Computed values

crystal; symmetry; system; functional; remark; result
K3EuBi2S6; C2/m; -; BEEF-vdW; -; "density of states within about 0.4 eV of the Fermi level 0.735 states/eV per atom; spin polarisation near the Fermi level 71.20 %; largest spin moment on one atom 6.284 μB"
Ga2SnSiSe2; R3m; -; LC-ωPBE; -; calculated band gap 4.16 eV
LaCaNaBr6; #143; -2.25% (11-20) biaxial strain, out-of-plane dimension fixed; GGA-PBEsol; -; static dielectric constant 10.5
HgCd3Te4; #160; under an applied pressure of 0.5 GPa; r²SCAN; -; lowest optical phonon at the zone centre (negative if imaginary) 19.18 cm⁻¹
rock-salt cesium fluoride; #225; ε = +1.6% along [001], all other strain components zero; r²SCAN; -; mean electron effective mass 0.42 electron masses
Ti4RhAu3; I4/mmm; -; r²SCAN; -; lowest optical phonon at the zone centre (negative if imaginary) 44.09 cm⁻¹
Zn2Cu3Ta; #123; -; AM05; -; density of states within about 0.4 eV of the Fermi level 0.425 states/eV per atom
Sn3VO8; #71; -; HSEsol; doubtful: the cell and its end members may not have kept one structure; energy of mixing from SnO2 and VO2 in the P42/mnm structure 11.82 meV/atom
LaAu2InO4; P-3m1; -; rev-vdW-DF2; doubtful: the gap is so narrow that the bands may be inverted; mean electron effective mass 0.38 electron masses
NaK3C4N4; #6; -; r²SCAN; -; highest zone-centre vibration of the computed cell 2151 cm⁻¹
AuRhCa2N; #123; -; HSE06; without LO-TO splitting; highest zone-center phonon frequency 788 cm⁻¹
GeSiC; #156; under an applied pressure of 12 GPa; r²SCAN; -; change in volume -7.495 %